First-principles data

We ran PBE0-D3(BJ)/SMD//B3LYP-D4 with 12 explicit outer waters on [Sn(H<sub>2</sub>O)<sub>5</sub>]²⁺ + CH<sub>2</sub>N<sub>5</sub>⁻ = [Sn(CH<sub>3</sub>N<sub>5</sub>)(OH)(H<sub>2</sub>O)<sub>2</sub>]⁺ + 2 H<sub>2</sub>O (aqueous) (ligand, in any protonation state: 5-aminotetrazolate) (remark: the same calculation in ωB97M-V/SMD missed its lab check; the method's mean absolute error on like measurements is 2.2 log units) and found that its binding constant expressed as log10 K at 25 °C is 0.6.
When Au on C's site in 3C-SiC in F-43m (charge +3, no free-carrier scattering, 1e20 defects/cm³) is calculated with PBEsol (partly with r2SCAN force constants) + T-matrix and Boltzmann transport (remark: the same calculation in r2SCAN missed its lab check on dopants that give free carriers; from a small supercell, whose images affect the defect strongly), the average inverse relaxation time for phonon-defect scattering at 2 THz (mass term only) is 5.9 ns⁻¹, the average inverse relaxation time for phonon-defect scattering at 3 THz (mass term only) is 100 ns⁻¹, the average inverse relaxation time for phonon-defect scattering at 4 THz (mass term only) is 820 ns⁻¹, the average inverse relaxation time for phonon-defect scattering at 6 THz (mass term only) is 110 ns⁻¹, the average inverse relaxation time for phonon-defect scattering at 8 THz (mass term only) is 65 ns⁻¹ and the average inverse relaxation time for phonon-defect scattering at 12 THz (mass term only) is 95 ns⁻¹.
We ran r2SCAN + Boltzmann transport with a constant relaxation time on Y5Ir2 in C2/c (r2SCAN structure, axes b < c < a) (remark: this method missed its lab check on Hall coefficients for a constant mean free path; a component's sign depends on the scattering that is assumed) and found that its ordinary Hall coefficient R<sub>0</sub> in the weak-field limit at 295 K, averaged over directions (negative for electron-like carriers) is -5.01 ×10⁻¹⁰ m³/C.
When trimethylaluminium adsorbed on non-crystalline Al<sub>2</sub>O<sub>3</sub> with 7.2 surface OH groups per square nanometer (supercell area of 1.11 nm²) is calculated with transition-state theory on optB88-vdW//r2SCAN+rVV10 (remark: not checked against measurements; includes a surface proton's move; one patch of a glass that a learned potential made; the slab has a lower form), the Arrhenius activation energy for molecular desorption (250 °C) is 1.64 eV, the decadic logarithm of the molecular desorption rate constant in s⁻¹ at 150 °C is -0.9, the decadic logarithm of the molecular desorption rate constant in s⁻¹ at 250 °C is 2.9, the decadic logarithm of the molecular desorption rate constant in s⁻¹ at 350 °C is 5.4 and the decadic logarithm of the molecular desorption rate constant in s⁻¹ at 450 °C is 7.2.
We ran r2SCAN+rVV10 on the etch step (*Si)SiH(OH)2 + HF(g) + H2O(g) → *SiH + H2O(g) + SiHF(OH)2(g) (HF breaking the last Si-Si back bond, with H2O as the proton's relay) on (111) surface of silicon with one H atop every top-layer Si atom (cell area 1.15 nm²) and found that its interatomic Si-F distance in the activated complex (bond made by the reaction) is 1.71 Å, its interatomic O-H distance in the activated complex (bond made by the reaction) is 1.02 Å, its interatomic Si-H distance in the activated complex (bond made by the reaction) is 2.23 Å, its r(F-H) at the TS, bond broken is 1.52 Å, its r(O-H) at the TS, bond broken is 1.05 Å and its Si···Si separation in the transition state, a bond that is broken is 2.69 Å.
We ran ωB97M-V//ωB97X-D3(BJ) on gaseous FeBr(CO)3 (name: bromotricarbonyliron) (remark: a ground state's spin is unsure) and found that its electronic spin-state splitting E<sub>quartet</sub> − E<sub>doublet</sub> is -0.05 eV.
When the monocation [Cu(C<sub>2</sub>H<sub>3</sub>N<sub>3</sub>)(H<sub>2</sub>O)<sub>2</sub>]⁺ in water solution (T-shaped, singlet, ligand bound by 1 ring N, protonated at ring N; ligand, in any protonation state: 1,2,3-triazole) is calculated with B3LYP-D4/C-PCM with 12 explicit outer waters, the mean Cu–N_ring bond distance is 1.925 Å, the mean copper–oxygen distance for inner-sphere water ligands is 2.115 Å, the total number of HBs donated to the outer solvating waters is 5 and the number of H-bonds accepted by the solute from the outer waters is 3.
We ran PBEsol ΔSCF on r2SCAN+rVV10 geometries on a Ti atom (bonded to 4 Br, and to 3 Cu of the surface) of intact adsorbed TiBr4 on bare Cu(111) surface (surface coverage 1.14 nm⁻²) (remark: not checked against measurements; less sure for a transition metal in a compound) and found that its titanium 2p3/2 core-electron binding energy shift (ΔCEBE) from Ti bonded to 4 Br in gaseous TiBr<sub>4</sub>, after addition of the work function of the surface without adsorbate is -4.04 eV.
When the gas-phase oxidative addition of Si<sub>2</sub>H<sub>6</sub> to MoBr<sub>4</sub> to form Mo(SiH<sub>3</sub>)<sub>2</sub>Br<sub>4</sub> is calculated with ωB97M-V on a saddle from the learned potential OrbMol-v2 (remark: not checked against measurements; DFT didn't confirm this saddle), the ΔE<sub>el</sub>(separated reactants → TS) for step 2 of 2 on the singlet potential energy surface is 100.6 kJ/mol.
When the a fault with a vector of about [0.44 -0.38 0.5], which began as the Al-rich antiphase boundary on (2 1 0) with displacement vector 1/2[1 -1 1] in CsCl-type RhAl is calculated with LAK + Landauer transport (remark: the same calculation in r2SCAN missed its lab check on pure metals' clean boundaries; it slid to another displacement vector as it relaxed), the resistance-area product is 1.81 fΩ m², the average electron reflection coefficient is 43.3 % and the area-normalized Landauer conductance is 0.2392 ×10¹⁵ S/m².
When substitutional Ti on the Si site in beta-Si<sub>3</sub>N<sub>4</sub> (charge -1, spin 1/2, about Cs symmetry, nucleus: Ti with 4 N at 1.93 to 1.99 Å, part of the defect and with the most spin) is calculated with DD-PBE0 on HSE06 geometries (remark: transition-metal guests' couplings missed their lab check; much of the isotropic part may be the PAW potential's error; the orbital term is left out, and may be large), the isotropic part of the ⁴⁷Ti hyperfine tensor is 34.1 MHz.
We ran PBEsol on HSE06 geometries on the model's 49 O atoms bonded to three Al in the amorphous Al2O3 in a stack of all-amorphous Al<sub>2</sub>O<sub>3</sub>-on-InGa<sub>3</sub>Zn<sub>2</sub>O<sub>8</sub> stack (remark: atoms' shifts narrowly missed their lab check; one small model of the interface; includes this model's interface dipole) and found that its average initial-state binding-energy shift ΔE<sub>B</sub> of the O 1s level from its mean in the interior of the amorphous InGa<sub>3</sub>Zn<sub>2</sub>O<sub>8</sub> is -0.86 eV, its lower end of the range of initial-state O 1s binding energy shifts from the average line inside the amorphous InGa<sub>3</sub>Zn<sub>2</sub>O<sub>8</sub> is -1.82 eV and its max initial-state ΔE<sub>B</sub>(O 1s) relative to the average E<sub>B</sub> inside the amorphous InGa<sub>3</sub>Zn<sub>2</sub>O<sub>8</sub> is -0.24 eV.
When Si–N bond scission by aqueous HF/HCl in the SiN_x model cluster Si(NH<sub>2</sub>)<sub>3</sub>-NHSiH<sub>3</sub> (associative route in 1 M pre-associated etchant with 3 extra explicit solvent waters) is calculated with r2SCAN-D4/SMD//B3LYP-D4 (remark: this method missed its lab check; probably overstates the barrier, as another protonated group would leave first; ωB97M-V's Si-N barriers are far below those from measured etch rates), the maximum Gibbs energy rise from the reactants or any minimum to a later transition state at 25 °C is 55.2 kJ/mol and the log10(k<sub>Eyring</sub>/s⁻¹) per bond at 25 °C with 1 mol/L pre-associated etchant is 3.1.
We ran LAK on r2SCAN geometries on a Zn atom (bonded to 4 O; 3.77 Å from the defect) at an O vacancy holding one H (charge +1; as H on metal; the missing O was bonded to 1 Ga and 2 Zn; nearest metals Ga at 1.9 Å, Zn at 2.1 Å, Zn at 2.2 Å, Zn at 3.0 Å and Ga at 3.0 Å) in underdense amorphous InGaZnO<sub>4</sub> of density 5.24 g/cm³ (remark: such values missed their lab check; a learned potential made the glass; includes a lasting rearrangement of the glass) and found that its nuclear quadrupole coupling constant C_Q of ⁶⁷Zn is 23.2 MHz.
When substitutional Pt on the In site in zinc-blende InP in F-43m (defect charge -1, concentration 1e20 cm⁻³, carrier-phonon scattering not included) is calculated with HSE06 (partly with r2SCAN force constants) + T-matrix and Boltzmann transport (remark: the same calculation in r2SCAN missed its lab check on dopants that give free carriers; rough, as its electronic state depends on the k-points; the force constants are rough), the average inverse relaxation time for phonon-defect scattering at 0.5 THz (mass term only) is 0.024 ns⁻¹, the average inverse relaxation time for phonon-defect scattering at 1 THz (mass term only) is 0.71 ns⁻¹, the average inverse relaxation time for phonon-defect scattering at 1.5 THz (mass term only) is 16 ns⁻¹, the average inverse relaxation time for phonon-defect scattering at 2 THz (mass term only) is 28 ns⁻¹ and the average inverse relaxation time for phonon-defect scattering at 3 THz (mass term only) is 14 ns⁻¹.
We ran PBE0-D3(BJ)//ωB97X-D3(BJ) on the gas-phase ion-pair formation e⁻ + Cu(acac)(PF3) → Cu(PF3)⁺ + acac⁻ + e⁻ (acac: acetylacetonato) (remark: not checked against measurements) and found that its minimum energy thermochemically required for the reaction at 0 K is 8.19 eV.
We ran ωB97M-V//ωB97X-D3(BJ) on the gas-phase reaction e + CH<sub>3</sub>CO → CH<sub>3</sub>⁺ + CO + 2e (parent molecule: acetyl radical) (remark: not checked against measurements) and found that its minimum energy thermochemically required for the reaction at 0 K is 10.19 eV.
When cubic NbO in Pm-3m is calculated with RPBE//rev-vdW-DF2 (remark: not checked against measurements; has imaginary modes), the ΔH<sub>f</sub>(298 K) from Nb(s) and O<sub>2</sub>(g, 1 bar), harmonic approximation is -1.842 eV per atom.
We ran CCSD(T)//ωB97X-D3(BJ) on gaseous Zr(NH2)3 (name: triamidozirconium) (remark: not checked against measurements) and found that its ionization energy without geometry relaxation is 5.85 eV, its ionization energy (adiabatic) is 5.82 eV, its electron affinity (adiabatic) is 0.31 eV and its anion vertical detachment energy is 0.49 eV.
When Cp adsorbed on Hf/N-terminated HfN(100) is calculated with rev-vdW-DF2 (remark: the program warned about an electronic state), the adsorbate net charge from Bader charge analysis is -0.68 e, the work function shift on adsorption at 1 adsorbate per 1.03 nm² is 0.20 eV and the highest harmonic vibrational frequency of the adsorbate is 3113 cm-1.
When the gas-phase reaction Hf(CH3O)(MeCp)2(CH3) → Hf(HCHO)(MeCp)2 + CH4 is calculated with transition-state theory on ωB97M(2)//PBE0-D3(BJ) with Lindemann falloff (remark: the same calculation in ωB97M-V missed its lab check on main-group rates), the log10 of the first-order rate constant in s⁻¹ at 300 °C under 100 Pa of N<sub>2</sub> is -2.4.
When a free-standing 0.6 nm diameter [100] nanowire of CuAl2 in I4/mcm (12 atoms per repeat, as Al8Cu4) is calculated with PBEsol on rescaled r2SCAN geometries (remark: this method missed its lab check on elements' work functions; partly reconstructed from the ideal cut), the work function is 4.15 eV.
When *NH<sub>3</sub> → *NH<sub>2</sub> + *H on C<sub>6</sub>H<sub>6</sub>*-precovered Mo(110), 1.7 C<sub>6</sub>H<sub>6</sub>* nm⁻² (A = 1.75 nm²) is calculated with optB88-vdW//rev-vdW-DF2 (remark: the same calculation in rev-vdW-DF2 missed its lab check on clean surfaces' barriers; any barrier to entering the layer is left out), the E<sub>a</sub>,app (from the gas-phase reactant) is -0.15 eV.
When an O vacancy near the SiO<sub>2</sub>/Si<sub>0.75</sub>Ge<sub>0.25</sub>(001) interface, with Si<sub>0.75</sub>Ge<sub>0.25</sub> strained to Si (0.9 Å into the Si0.75Ge0.25 from interface 1, total charge 0, reaction: Si-Si + H2O → Si-OH + H-Si) is calculated with r2SCAN+rVV10 + transition-state theory with a kT/h prefactor (remark: one path at one site in one model; not checked against measurements), the log10 k<sub>f</sub> (k<sub>f</sub> in s⁻¹, ZPE-corrected) at 125 °C is 2.5, the log10 k<sub>f</sub> (k<sub>f</sub> in s⁻¹, ZPE-corrected) at 400 °C is 7.0, the zero-point-corrected log10 of the reverse reaction rate in s⁻¹ at 125 °C is -7.1 and the zero-point-corrected log10 of the reverse reaction rate in s⁻¹ at 400 °C is 1.3.